DFT results

r2SCAN gives Y$_{2}$Sc$_{4}$C$_{3}$S$_{3}$ (C2/c) an electron density of states mass of 0.87 m_e, an effective density of conduction states at 300 K of 2e+19 per cm³, a distance to the next conduction band of 0.44 eV, a hole mass of 0.44 m_e, a hole density of states mass of 0.67 m_e and an effective density of valence states at 300 K of 1.4e+19 per cm³.
r2SCAN gives PrBS$_{3}$ (Pna2$_{1}$) an electron density of states mass of 7.4 m_e, an effective density of conduction states at 300 K of 5.1e+20 per cm³, a distance to the next conduction band of 0.00 eV, a hole mass of 2.7 m_e, a hole density of states mass of 5.3 m_e and an effective density of valence states at 300 K of 3.1e+20 per cm³.
r2SCAN+rVV10 gives CsBaAs (Pnma) an electron density of states mass of 0.65 m_e, an effective density of conduction states at 300 K of 1.3e+19 per cm³, a distance to the next conduction band of 0.04 eV, a hole mass of 1.3 m_e, a hole density of states mass of 1.5 m_e and an effective density of valence states at 300 K of 4.8e+19 per cm³.
r2SCAN predicts that La$_{2}$PN (P2/c) has an electron density of states mass of 1.0 m_e, an effective density of conduction states at 300 K of 2.5e+19 per cm³, a distance to the next conduction band of 0.13 eV, a hole mass of 0.58 m_e, a hole density of states mass of 0.86 m_e and an effective density of valence states at 300 K of 2e+19 per cm³.
r2SCAN+rVV10 predicts that CsAsSe$_{2}$ (Pbca) has an electron density of states mass of 2.3 m_e, an effective density of conduction states at 300 K of 9e+19 per cm³, a distance to the next conduction band of 0.00 eV, a hole mass of 0.98 m_e, a hole density of states mass of 0.99 m_e and an effective density of valence states at 300 K of 2.5e+19 per cm³.
r2SCAN predicts that chromium vanadium sulfide (Cr$_{2}$VS$_{4}$) (Cm) has an electron density of states mass of 2.4 m_e, an effective density of conduction states at 300 K of 9.5e+19 per cm³, a distance to the next conduction band of its spin of 0.17 eV, a hole mass of 2.5 m_e, a hole density of states mass of 3.5 m_e and an effective density of valence states at 300 K of 1.7e+20 per cm³.
r2SCAN gives sodium cerium erbium sulfide (Na$_{3}$CeEr$_{2}$S$_{6}$) (C2/m) an electron density of states mass of 1.7 m_e, an effective density of conduction states at 300 K of 5.5e+19 per cm³, a distance to the next conduction band of its spin of 0.09 eV, a hole density of states mass of 23 m_e, an effective density of valence states at 300 K of 2.8e+21 per cm³ and a distance to the next valence band of its spin of 2.00 eV.
r2SCAN+rVV10 gives C$_{12}$H$_{10}$MnN$_{2}$O$_{6}$ (C2/c) an electron density of states mass of 12 m_e, an effective density of conduction states at 300 K of 1.1e+21 per cm³, a distance to the next conduction band of its spin of 0.03 eV, a hole density of states mass of 21 m_e, an effective density of valence states at 300 K of 2.3e+21 per cm³ and a distance to the next valence band of its spin of 0.00 eV.
r2SCAN predicts that sodium promethium yttrium fluoride (Na$_{2}$PmYF$_{8}$) (I$\bar{4}$m2) has an electron density of states mass of 0.64 m_e, an effective density of conduction states at 300 K of 1.3e+19 per cm³, a distance to the next conduction band of 0.19 eV, a hole mass of 3.3 m_e, a hole density of states mass of 3.2 m_e and an effective density of valence states at 300 K of 1.4e+20 per cm³.
r2SCAN+rVV10 gives PtC$_{2}$N$_{2}$H$_{8}$Cl$_{2}$ (P$\bar{1}$) an electron density of states mass of 4.7 m_e, an effective density of conduction states at 300 K of 2.6e+20 per cm³, a distance to the next conduction band of 0.14 eV, a hole mass of 0.83 m_e, a hole density of states mass of 6.0 m_e and an effective density of valence states at 300 K of 3.7e+20 per cm³.
r2SCAN predicts that promethium silver plutonium oxide (PmAg$_{2}$PuO$_{6}$) (R$\bar{3}$) has an electron density of states mass of 18 m_e, an effective density of conduction states at 300 K of 2e+21 per cm³, a distance to the next conduction band of its spin of 0.01 eV, a hole mass of 8.5 m_e, a hole density of states mass of 16 m_e and an effective density of valence states at 300 K of 1.7e+21 per cm³.
r2SCAN+rVV10 predicts that C$_{6}$H$_{8}$BrN (Pnma) has an electron density of states mass of 12 m_e, an effective density of conduction states at 300 K of 1e+21 per cm³, a distance to the next conduction band of 0.00 eV, a hole mass of 35 m_e, a hole density of states mass of 30 m_e and an effective density of valence states at 300 K of 4.1e+21 per cm³.